Crystal	Case	Method	Remark	Result
a-SiOC (9 at.% C, H-free, Si<sub>42</sub>C<sub>10</sub>O<sub>64</sub> supercell)	one CH4 molecule, at one cell's lowest site, centred 3.34 Å from the nearest atom of the undisturbed glass, closest contact H to O 2.77 Å, at rest	r2SCAN+rVV10	the glass is a bond-switching model	molecular Bader charge 0.01 e; longest intramolecular bond length 1.093 Å; max. glass-atom displacement 0.02 Å; deformation energy of the glass 0.00 eV
a 2-atom Ti cluster on monolayer MoS2	lowest heaped or upright form	r2SCAN+rVV10	-	r<sub>min</sub>(Ti-Ti) within the cluster 2.68 Å; distance to the nearest surface S atom 2.23 Å; Q<sub>Bader</sub> of the cluster 1.23 e; net spin magnetization of the cluster by Hirshfeld partitioning 2.4 μB; adhesion energy from a single-point free-cluster reference at the supported geometry (positive if bound) 2.47 eV
gas-phase reaction TiI4 + NH3 → TiI3(NH2) + HI	-	PBE0-D3(BJ)	-	modulus of the imaginary harmonic frequency of the transition structure 578 cm-1; TS N-H bond distance (cleaving bond) 1.398 Å; TS Ti-I bond distance (cleaving bond) 4.359 Å; transition-state I-H bond length (bond being formed) 1.809 Å; transition-state Ti-N bond length (bond being formed) 1.928 Å
gas-phase dissociative ionization e⁻ + Si(O)MeCl → SiMeCl⁺ + O + 2 e⁻	-	PBE0-D3(BJ)//ωB97X-D3(BJ)	not checked against measurements	E<sub>th</sub> (thermochemical, 0 K) 14.42 eV
clean (100)-oriented TiN surface	(1-ethyl-1,4-cyclohexadiene)(ethylbenzene)ruthenium adsorbed on a full inhibitor layer of acetic acid (bound by AcOH → C2H3O2* + ½ H2; 5.6 per nm²), 1.78 nm² cell	transition-state theory on r2SCAN+rVV10	not checked against measurements; its electronic state is in doubt; with estimated vibrations	lg(k<sub>des</sub>/s⁻¹), molecular desorption, T = 150 °C 12.9
bilayer of H-WSTe (S-W-Te from the bottom) on MoSe2 sliding from AbA BaB to AbA CbC stacking	sites lettered from the bottom, anions in capitals, strained to a common lattice	rev-vdW-DF2	not checked against measurements	unit-cell parameter 3.320 Å; electrostatic potential step change (top − bottom, in vacuum) -35.1 mV; reversible 2D polarisation P<sub>⊥</sub> (half the absolute change in perpendicular dipole moment per unit area) 0.155 pC/m
a-HfO<sub>2</sub> slab with 6.7 surface OH per nm²	reaction Hf(NEtMe)4 → HfC12H32N4(H)* (in which the surface's O-H bond parts, with what it took from the surface in brackets; Hf(NEtMe)4 = tetrakis(ethylmethylamido)hafnium) at a full inhibitor layer of aniline (bound by aniline + OH* → C6H6N* + H2O; 4.2 per nm²), less one molecule per cell,, 1.19 nm² cell, gas at 10 Pa	transition-state theory on rev-vdW-DF2//r2SCAN+rVV10	not checked against measurements; one patch of a glass that a learned potential made; with estimated vibrations	log10 k<sub>r</sub> (reverse reaction, k<sub>r</sub> in s⁻¹) at 250 °C 10.2
Al on Hf's site in a stack of orthorhombic Hf0.5Zr0.5O2 between W(001) electrodes	3.1 Å from the electrode's outer plane at interface 1, in the orthorhombic Hf0.5Zr0.5O2, at a site bonded to 6 O, 7.5×10¹³ per cm²	PBEsol	one site in one model; another form of the defect shifts it differently; the oxide holds a little charge at the Fermi level; only its sign was checked against measurements	change in n-type Schottky barrier height, ΔSBH_n (positive with rising EWF) -0.02 eV